{"formula": "BiBa2NbO6", "sg": "P4/mmm, tetragonal", "xc": "DFT (PBEsol)", "density of states within about 0.2 eV of the Fermi level [states/eV per atom]": 0.131}
{"formula": "SnSi4CGe4", "sg": "R3m, rhombohedral", "xc": "DFT (PBEsol)", "density of states within about 0.2 eV of the Fermi level [states/eV per atom]": 0.127}
{"formula": "Rh (elemental rhodium)", "xc": "DFT (r2SCAN)", "density of states within about 0.2 eV of the Fermi level [states/eV per atom]": 1.251, "mean Fermi velocity [10⁵ m/s]": 6.349}
{"formula": "VTe2 (vanadium(IV) telluride)", "case": "nanosheet", "xc": "DFT (PBEsol)", "remark": "doubtful", "density of states within about 0.2 eV of the Fermi level [states/eV per atom]": 0.811, "spin polarisation near the Fermi level [%]": -17.01}
{"formula": "Nb2CoInS2", "sg": "Pm, monoclinic", "case": "+3% biaxial strain parallel to (001), zero out-of-plane strain", "xc": "DFT-LDA", "density of states within about 0.2 eV of the Fermi level [states/eV per atom]": 0.546}
{"formula": "NdNi3C", "sg": "Pm-3m, cubic", "xc": "DFT (PBEsol)", "density of states within about 0.2 eV of the Fermi level [states/eV per atom]": 1.875, "spin polarisation near the Fermi level [%]": 65.18, "largest spin moment on one atom [μB]": 2.896}
{"formula": "Ti2ZrMoC4", "sg": "C2/m, monoclinic", "xc": "DFT (r2SCAN)", "density of states within about 0.2 eV of the Fermi level [states/eV per atom]": 0.327}
{"formula": "NbTiO4", "sg": "P4/mmm, tetragonal", "xc": "WC", "density of states within about 0.2 eV of the Fermi level [states/eV per atom]": 0.624, "spin polarisation near the Fermi level [%]": 90.82, "largest spin moment on one atom [μB]": 0.426}
{"formula": "ordered Sn0.625Ge0.375", "sg": "Cm, monoclinic", "case": "+2% strain applied along the [010] axis", "xc": "DFT (r2SCAN)", "density of states within about 0.2 eV of the Fermi level [states/eV per atom]": 0.054, "energy relative to the unstrained cell [meV/atom]": 2.835, "uniaxial stress, positive in tension [GPa]": 1.552}
{"formula": "MoPtS4", "sg": "P2/m", "xc": "DFT-LDA", "density of states within about 0.2 eV of the Fermi level [states/eV per atom]": 0.558}
{"formula": "Li2AuGe", "sg": "F-43m, cubic", "case": "+0.8% strain applied along the [001] axis", "xc": "DFT (PBEsol)", "density of states within about 0.2 eV of the Fermi level [states/eV per atom]": 0.256, "mean Fermi velocity [10⁵ m/s]": 9.716, "energy relative to the unstrained cell [meV/atom]": 0.086, "uniaxial stress, positive in tension [GPa]": 0.285}
{"formula": "Ti4ZnGeC2", "sg": "P-6m2, hexagonal", "xc": "DFT (PBEsol)", "density of states within about 0.2 eV of the Fermi level [states/eV per atom]": 0.476}
{"formula": "V2O3", "sg": "R-3m", "lab value": "V2O3 (α-Al2O3 type (trigonal), R-3c): shear modulus = 80.18 GPa (single crystal, 273 K, Hill average, ultrasonic pulse)", "xc": "DFT (PBEsol)", "density of states within about 0.2 eV of the Fermi level [states/eV per atom]": 0.417, "shear modulus (Hill average) [GPa]": 24.51, "Young's modulus (Hill average) [GPa]": 66.95, "elastic constant C11 [GPa]": 249.0, "elastic constant C12 [GPa]": 196.2, "elastic constant C13 [GPa]": 52.86}
{"formula": "InGaNAs", "sg": "R3m, rhombohedral", "case": "under biaxial strain of +1% in the (11-20) plane", "xc": "DFT (PBEsol)", "density of states within about 0.2 eV of the Fermi level [states/eV per atom]": 0.333, "mean in-plane stress, positive in tension [GPa]": 1.164}
{"formula": "AgAlTe2 (silver aluminum ditelluride)", "sg": "Amm2, orthorhombic", "xc": "PBE+D3(BJ)", "density of states within about 0.2 eV of the Fermi level [states/eV per atom]": 0.242, "mean Fermi velocity [10⁵ m/s]": 9.103}
{"formula": "Hf4ZrC2N3", "sg": "Imm2, orthorhombic", "case": "under biaxial strain of -1% in the (001) plane", "xc": "DFT (PBE)", "density of states within about 0.2 eV of the Fermi level [states/eV per atom]": 0.268, "energy relative to the unstrained cell [meV/atom]": 4.535, "mean in-plane stress, positive in tension [GPa]": -5.740}
{"formula": "PrPdInO4", "sg": "I4mm, tetragonal", "xc": "DFT (PBE)", "density of states within about 0.2 eV of the Fermi level [states/eV per atom]": 0.626, "spin polarisation near the Fermi level [%]": 86.68, "largest spin moment on one atom [μB]": 1.667}
{"formula": "Ba2CrReO6", "sg": "Fm-3m, cubic", "xc": "LDA (VWN)", "remark": "doubtful", "density of states within about 0.2 eV of the Fermi level [states/eV per atom]": 0.286, "spin polarisation near the Fermi level [%]": -92.35, "largest spin moment on one atom [μB]": 2.047}
{"formula": "B2 CoFe", "case": "under biaxial strain of +1% in the (001) plane", "lab value": "unstrained CoFe (CuZn type, Pm-3m): ordered moment = 3 μB (for Fe, ordered state)", "xc": "DFT (PBE)", "density of states within about 0.2 eV of the Fermi level [states/eV per atom]": 0.719, "mean Fermi velocity [10⁵ m/s]": 3.830, "spin polarisation near the Fermi level [%]": -56.40, "largest spin moment on one atom [μB]": 2.788, "energy relative to the unstrained cell [meV/atom]": 1.893, "mean in-plane stress, positive in tension [GPa]": 2.748}
{"formula": "Ti2GeSi", "sg": "P4/mmm", "xc": "DFT-LDA", "density of states within about 0.2 eV of the Fermi level [states/eV per atom]": 0.596, "mean Fermi velocity [10⁵ m/s]": 4.076}
{"formula": "Sn2CdSeTe2", "sg": "P3m1, trigonal", "case": "in the Sn2GeSeTe2 lattice", "xc": "AM05", "remark": "doubtful", "density of states within about 0.2 eV of the Fermi level [states/eV per atom]": 0.101}
{"formula": "Zn6GaBi", "sg": "R-3m, rhombohedral", "case": "in the Cd6GaBi lattice", "xc": "DFT (PBE)", "density of states within about 0.2 eV of the Fermi level [states/eV per atom]": 0.449}
{"formula": "Sc2V2NiCu", "sg": "P4/mmm, tetragonal", "xc": "DFT (PBEsol)", "density of states within about 0.2 eV of the Fermi level [states/eV per atom]": 0.918}
{"formula": "Pd", "sg": "Fm-3m", "lab value": "shear modulus = 43 GPa (polycrystal, 298 K, coarse-grained, ultrasonic), Young's modulus = 115 GPa (fcc, 293 K, static), C11 = 227 GPa (fcc, 300 K), C12 = 176.04 GPa (fcc, single crystal, 300 K, adiabatic)", "xc": "DFT (PBE)", "density of states within about 0.2 eV of the Fermi level [states/eV per atom]": 2.249, "mean Fermi velocity [10⁵ m/s]": 2.794, "shear modulus (Hill average) [GPa]": 46.21, "Young's modulus (Hill average) [GPa]": 127.2, "elastic constant C11 [GPa]": 207.6, "elastic constant C12 [GPa]": 154.5}